| Formula | Space group | System | Theory | Computed electronic band gap [eV] | measured |
|---|---|---|---|---|---|
| rhombohedral Ti2TaN | R-3m | - | DFT (r2SCAN) | 0.00 | - |
| orthorhombic Sr4InGe3 | Pmm2 | - | DFT (r2SCAN) | 0.00 | - |
| trigonal Rb2HfF6 | P-3m1 | - | DD-r²SCANH with spin-orbit coupling | 13.13 | - |
| Mg2NbN3 | C2/m | - | hybrid DFT (HSE06) | 1.78 | - |
| monoclinic Ba2MoO3F4 | Cc | - | DFT (r2SCAN) | 3.64 | - |
| trigonal BaF2 | P-3m1 | - | hybrid DFT (HSE06) | 8.02 | BaF2 (fluorite, Fm-3m): band gap 10.59 eV (low temperature) |
| monoclinic SnHPO3 | Cc | - | r²SCAN+rVV10 | 3.76 | - |
| Na4AsH | I41/a | - | hybrid DFT (HSE06) | 1.63 | - |
| Ca(SCN)2 | Immm | - | hybrid DFT (HSE06) | 3.44 | - |
| orthorhombic Ag5SbSe4Br2 | Amm2 | - | hybrid DFT (HSE06) | 1.17 | - |
| Cs3PdH3 | P4/mmm | - | hybrid DFT (HSE06) | 1.89 | - |
| Mg2Zn3Se5 | R3m | start: r²SCAN | GW (G₀W₀@r²SCAN) | 3.03 | - |
| trigonal RaMg2Sb2 | P-3m1 | - | r²SCAN+rVV10 | 1.21 | - |
| hexagonal Zr3Ru3SiAs2 | P-62m | - | DFT (r2SCAN) | 0.00 | - |
| rhombohedral KAuF6 | R-3 | - | DD-r²SCANH with spin-orbit coupling | 6.96 | - |
| tetragonal CaZn2Al2 | I4/mmm | - | DFT-PBEsol | 0.00 | - |